Calculated properties

r²SCAN + T-matrix and Boltzmann transport gives the Hᵢ defect in 3C-SiC (space group F-43m) (charge -1, no free-carrier scattering, 1e20 defects/cm³) (remark: this method missed its lab check on dopants that give free carriers; the defect's scattering is probably a little low; may not be converged in the phonon mesh) a phonon thermal conductivity kph at 300 K for a Casimir length of 20 nm of 32.2 W m⁻¹ K⁻¹, a phonon thermal conductivity kph at 300 K for a Casimir length of 100 nm of 77.7 W m⁻¹ K⁻¹ and a phonon thermal conductivity kph at 300 K for a Casimir length of 1000 nm of 159 W m⁻¹ K⁻¹.
PBEsol (partly with r²SCAN force constants) + T-matrix and Boltzmann transport predicts that the Coᵢ defect in diamond (C) (charge -1, no free-carrier scattering) (remark: the same calculation in r2SCAN missed its lab check on dopants that give free carriers; rough, as it's largely extrapolated to long waves; from a small supercell, whose images affect the defect strongly) has a phonon thermal conductivity at 300 K and a defect density of 1 × 10²¹ cm⁻³ of 101 W m⁻¹ K⁻¹.